When SrReRhSi2 [P4/nmm] is calculated with r2SCAN, the shear modulus is 49 GPa and the Young's modulus is 126 GPa. When ErIrSn [No. 189] is calculated with PBE, the shear modulus is 45 GPa and the Young's modulus is 121 GPa. We ran r2SCAN+rVV10 on NbWO5Cl [No. 4] and found that its shear modulus is 33 GPa and its Young's modulus is 81 GPa. We ran r2SCAN on TiRu2Os3Al4 [No. 166] and found that its shear modulus is 120 GPa and its Young's modulus is 308 GPa.